Computed values

* AlRu₃YSb [#187]: vdW-DF-C09 (remark: doubtful) density of states within about 0.2 eV of the Fermi level 0.980 states/eV per atom
* CrIr3 [Pm-3m]: PET-OMat-S (machine-learned potential) volume 13.9 Å³/atom
* InTlHf₂Sc₄ [#123]: DFT (PBEsol) density of states within about 0.4 eV of the Fermi level 0.998 states/eV per atom
* InSbH₆ [#225]: DFT (r2SCAN) theoretical band gap 0.00 eV
* C₁₃H₁₁Br₂N₂Sb [#8], +1% biaxial strain in the (001) plane: DFT (r2SCAN) (remark: doubtful: the cell may not be fully relaxed) strain normal to the (001) plane -1.216 %
* NbLaSrBaO₆ [#8]: B1WC theoretical band gap 4.68 eV
* C₅H₁₃Cl₃N₂Zn [#4]: SevenNet-0+D3(BJ) (machine-learned potential) energy of formation -0.47 eV/atom
* TaMo15 [Pm-3m]: DFT (LDA) density of states within about 0.4 eV of the Fermi level 0.625 states/eV per atom
* Zn₄Hg₂S₂Te₃Se [#8]: PET-OMat-S+D3(BJ) (machine-learned potential) volume 26.4 Å³/atom
* Fe3Co4Si [I4/mmm]: DFT (PBEsol) lattice constant a 3.897 Å, lattice constant c 11.37 Å, density 8.301 g/cm³, mean distance to the nearest neighbour 2.398 Å
* Al₂Ti [#65], +6.75% shear strain between [001] and [010]: v2-sregTM reflectance at 589 nm 56.20 %, refractive index at 589 nm 3.154, extinction coefficient at 589 nm 3.398, refractive index at 193 nm 1.215, extinction coefficient at 193 nm 3.119
* monoclinic AlNbO4 [C2/m]: r²SCAN+D3(BJ) (remark: doubtful) mean electron mass 1.34 m_e